Calculated properties

Formula, System, Functional, Electron conductivity effective mass at n = 10²¹ cm⁻³ and 600 K [m₀], "n-type PF_max (600 K, τ = 10 fs) [μW/(cm K²)]", Doping-optimised n-type power factor along the most favourable axis at 600 K for a 10 fs scattering time [μW/(cm K²)], "m*_cond (p = 10²¹ cm⁻³, T = 600 K) [m₀]", p-type power factor maximised over carrier concentration at 600 K for a 10 fs scattering time [μW/(cm K²)], "p-type PF_max (best axis, 600 K, τ = 10 fs) [μW/(cm K²)]"
Heusler Fe2TiSi, "temperature: 600, doping: 21", r2SCAN with spin-orbit coupling, 2.34, 73.1, 73.1, 1.05, 34.3, 34.3